Computed values

Pd$_{\mathrm{i}}$ diffusion in tetragonal Ta$_4$N$_3$ (tantalum nitride) (space group No. 139) (vacancy-ordered rock-salt structure) was studied in optB86b-vdW on r2SCAN geometries (remark: not checked against measurements), where its activation energy for migration within the (001) plane equals 4.19 eV, its E$_m$ (3D), upper bound equals 4.66 eV and its dissolution energy of Pd at the rate-limiting saddle point (reference: bulk palladium) equals 8.65 eV.